Computed values

According to PET-OMat-S (machine-learned potential), MoFe2Ni5 in I4/mmm has an E_f of 0.0 eV per atom.
At the SevenNet-l3i5 (machine-learned potential) level, GaPtTi₄ in I422, #97 ((110)-plane biaxial strain: +1.6%) shows a total energy per atom referenced to zero strain of -0.538 meV atom⁻¹ and an average in-plane stress (tensile positive) of -0.088 GPa.
According to HISS, CrCaF₆ in R3̄, #148 (remark: doubtful: it relaxed to a cell whose proportions differ from the given one's by over 8%) has a highest spin moment of any atom of 1.726 μ_B.
According to r2SCAN meta-GGA, MoFe2B4 in Immm (-2% biaxial strain in the (001) plane) has a largest Mo–ligand distance in the first coordination shell of 2.448 angstrom and a (001) out-of-plane strain of 1.206 %.
According to GW (G0W0@r2SCAN), X2-Sc2SiO5 in C2/c has a calculated E_g of 7.2 eV.
According to HSE06 hybrid DFT, LuInSe2 in R-3m has a calculated lowest direct band-gap energy E_dir of 2.028 eV and a hole effective mass m_h* harmonically averaged over directions of 0.210 m₀.
According to r2SCAN meta-GGA, Sn₂CuPd₉ in P4/mmm, #123 (under uniaxial strain of -1% in the [110] direction) has a lattice parameter along the a axis of 3.968 angstrom, a lattice parameter c of 11.78 angstrom, a mass per unit volume of 11.27 g/cc, an avg. NN distance r_NN of 2.757 angstrom, a minimum first-shell distance around Sn of 2.793 angstrom and a largest Sn–ligand distance in the first coordination shell of 2.854 angstrom.
At the DFT (PBEsol) level, Ga₂InRh₂La₃ in Amm2, #38 shows an average DOS within approximately ±0.2 eV of the Fermi level of 0.820 states/eV per atom.